DFT results

PET-OMAD, on a structure that it relaxed and DFT didn't run on rock-salt LiF, partner: Li(001), face: (1 1 0) finished: MLIP work of adhesion W_ad with Li(001) (MLIP-relaxed structure, no DFT relaxation) = 0.89 J/m², wetting ratio with the lithium (001) surface predicted by a machine-learning force field on a geometry optimised by that force field and not by DFT = 1.06, interface energy with Li(001) from a machine-learned potential (structure relaxed with that potential, not DFT) = 0.38 J/m²